## (100) 180° domain wall in orthorhombic Pca21 ZrO$_{2}$, tetragonal distortion pattern preserved, polar layers offset by half a unit cell, strain perpendicular to the polar axis of +1.5% along a and 0% along b
HSE06 on r2SCAN+rVV10 geometries results
remark: not checked against measurements
wall energy: 212.3 mJ/m²